Calculated properties

PBEsol+D3(BJ) predicts that CNa2O3 (C2/m, No. 12) (+1.5% isotropic strain within the (001) plane) has an E(ε) − E(0) of 1.924 meV/atom and an average in-plane normal stress (+ tensile, − compressive) of 1.853 GPa.
Stillinger-Weber (force field) predicts that ordered Hg0.5Zn0.5Se (P3m1, No. 156) (+1.6% isotropic strain within the (10-10) plane) has an E(ε) − E(0) of 3.761 meV/atom and an average in-plane normal stress (+ tensile, − compressive) of 1.454 GPa.
DFT (r2SCAN) predicts that CdGeO7SiSn (P1, No. 1) (-2.4% [010] uniaxial strain) has an E(ε) − E(0) of 3.113 meV/atom and a longitudinal stress in uniaxial tension (+) or compression (−) of -3.153 GPa.
PET-MAD-S 1.6+D3(BJ) (machine-learned potential) predicts that alpha-PbO2-type O2Ti (+1% isotropic strain within the (010) plane) has an E(ε) − E(0) of 2.357 meV/atom and an average in-plane normal stress (+ tensile, − compressive) of 3.730 GPa.